First-principles data

HSE06 predicts that the complex formed by Ti at the Si position and a vacant N site (Ti<sub>Si</sub>–Va<sub>N</sub>) in beta-silicon nitride (charge -2, spin 1/2, on the N site with 3 Si at a mean 1.74 Å, about Cs symmetry, nucleus: Si with 4 N at 1.67 to 1.75 Å, 2.99 Å from the atom with the most spin, mean of 2 alike) (remark: the isotropic part lacks core polarization) has an isotropic ²⁹Si hyperfine coupling a of -12.6 MHz and an axial ²⁹Si hyperfine coupling b (A∥ = a + 2b) of -0.71 MHz.
PBEsol predicts that potassium-doped ZrO<sub>2</sub>, monoclinic P21/c polymorph, 6.25% cation-site substitution, 4.69% of O sites vacant as compensation (stress-free, Zr<sub>30</sub>K<sub>2</sub>O<sub>61</sub> SQS supercell, one configuration) (remark: not checked against measurements) has a mean optical permittivity of 5.11.
ωB97M-V//ωB97X-D3(BJ) predicts that the gas-phase dissociative ionization e⁻ + V(O)H2 → VH2 + O⁺ + 2 e⁻ (remark: not checked against measurements; unsure, as CCSD(T) disagrees) has a thermochemical threshold energy at 0 K of 19.77 eV.
transition-state theory on HSE06-D3(BJ)//r2SCAN+rVV10 gives the reaction [C6H5N]H* + HfCl4 → [C6H5N]HfCl3* + HCl at a full inhibitor layer of aniline (bound by aniline + OH* → C6H6N* + H2O; 2.3 per nm²), less one molecule per cell, on hydroxylated monoclinic ZrO2(-111), with 4.5 bridging OH per nm² (1.33 nm² cell, gas at 10 Pa) (remark: not checked against measurements; a higher saddle may lie on the way; from a constrained structure, not a true saddle; with estimated vibrations) a log10 of the rate constant of the reaction from the adsorbed state in s⁻¹ (250 °C) of -2.1.
ωB97M-V//ωB97X-D3(BJ) gives the gas-phase protolysis Ti(N(CH3)2)3Cp + HCl → Ti(N(CH3)2)2CpCl + HN(CH3)2 (remark: this method missed its lab check on transition metals' reaction enthalpies) a reaction enthalpy at 298 K of -105.6 kJ/mol, a Gibbs energy of reaction at 100 °C and 1 bar of -114.3 kJ/mol, a Gibbs energy of reaction at 200 °C and 1 bar of -117.0 kJ/mol, a Gibbs energy of reaction at 300 °C and 1 bar of -119.5 kJ/mol and a Gibbs energy of reaction at 400 °C and 1 bar of -121.9 kJ/mol.
PBE0-D3(BJ)/SMD//B3LYP-D4 predicts that the oxidation of the Si-Si linkage in SiH(SiH<sub>3</sub>)<sub>2</sub>-SiH<sub>3</sub> (a molecular model of silicon) in aqueous media with Cl<sub>2</sub> as the oxidant (one-step oxidation, [etchant] = 1 M, 3 extra explicit H2O) (remark: this method missed its lab check) has a Gibbs energy barrier at 25 °C (largest rise from the reactants or any minimum reached first) of 77.7 kJ/mol and a log10 of the Eyring rate per bond in s⁻¹ (25 °C, 1 mol/L of etchant) of -0.8.
r2SCAN+rVV10 on rescaled rev-vdW-DF2 geometries gives In in place of one Si atom 1.4 Å below the Si-terminated MnP-type RhSi(011) surface (axes b < a < c, In relaxes off the site) (remark: the same calculation in rev-vdW-DF2 missed its lab check on pure metals) a substitution energy (In taken from gaseous InH3 minus 3/2 H2, Si returned to solid Si) of -0.34 eV and a segregation energy (from the like site 4.2 Å deep, negative if this site is favored) of -0.40 eV.
optB88-vdW//rev-vdW-DF2 predicts that CHCHCHCC* → CHCHCC* + CH* on Cu(111) (remark: the same calculation in rev-vdW-DF2 missed its lab check) has an activation barrier from the adsorbed reactant of 1.72 eV.
rev-vdW-DF2 on r2SCAN+rVV10 geometries predicts that one CO molecule in organosilica glass (SiCOH) with equimolar CH3 and Si (model composition Si<sub>22</sub>C<sub>22</sub>O<sub>33</sub>H<sub>66</sub>) (lowest-energy interstitial site of one cell, centre 1 Å from the nearest pristine host atom, shortest contact with the host O···H 2.65 Å) (remark: not checked against measurements; the glass is a bond-switching model) has a solution energy (from the free gas, negative if bound) of -0.18 eV.
scalar-relativistic r2SCAN predicts that a free pair of neutral cobalt and copper atoms (lowest state found, a positive value means Cu is the positive end of the dipole) has a dipole moment (0.6 Å apart) of -0.56 D, a dipole moment (0.7 Å apart) of -0.76 D, a dipole moment (0.8 Å apart) of -1.47 D, a dipole moment (0.9 Å apart) of -0.27 D, a dipole moment (1 Å apart) of -1.99 D and a dipole moment (1.1 Å apart) of -1.97 D.
ωB97M-V/SMD//B3LYP-D4 with no outer waters predicts that [SbF<sub>2</sub>(OH)<sub>2</sub>]- (solvent: water) (singlet seesaw complex) has a Wiberg bond order from Sb to F of 0.39 and a Wiberg bond order from Sb to hydroxide of 0.66.
r2SCAN+rVV10 predicts that charge-compensated Al/Si co-doped polar orthorhombic HfO<sub>2</sub> (Pca2_1) with Al on 12.5% and Si on 6.25% of cation sites and vacancies on 3.12% of O sites (stress-free, Hf<sub>26</sub>Al<sub>4</sub>Si<sub>2</sub>O<sub>62</sub> SQS supercell, one configuration) has a volume per cation site of 32.57 Å³ and a mean polar displacement of the anions from their fluorite sites of 0.175 Å.
PBEsol predicts that the Σ3 (110)/(114)[1-10] asymmetric tilt grain boundary in L12 Al3Sc (remark: not checked against measurements; a lower structure may exist) has a grain boundary energy of 0.642 J/m².
HSE06 ΔSCF on r2SCAN+rVV10 geometries gives a Cl atom (bonded to Al, and to Al of the surface; one of 3 alike) of intact adsorbed AlCl3 on bare, unpassivated (0001) surface of the α polymorph of Al<sub>2</sub>O<sub>3</sub> (at a coverage of 0.73/nm²) (remark: its lab check passed, but had no case like this) a core-level Cl 2p3/2 binding energy (from the vacuum level of the adsorbate-free surface, calibrated to one measured line) of 204.96 eV.
ωB97M-V//r2SCAN+rVV10 gives tetrakis(dimethylamido)zirconium adsorbed on SiOCH, modeled as methylated amorphous SiO<sub>2</sub> with 2.8 Si-CH<sub>3</sub> and 1.4 OH per nm² (lateral cell area: 1.45 nm²) (remark: not checked against measurements; one patch of a glass that a learned potential made; the slab may have a lower form) a molecular adsorption energy (negative if bound) of -1.40 eV.
PBEsol gives silicon (space group Fd-3m) (tensile axis ∥ [221], all other σ<sub>ij</sub> = 0) (remark: the same calculation in r2SCAN missed its lab check) an ideal tensile strength (first peak of the true stress) of 18.7 GPa.